DFT results

YAuBi2, (101) film, about 8 Å thick ({112} on the underlying tetragonal axes), with Sn for the outermost Bi; r²SCAN; calculated band gap 0.00 eV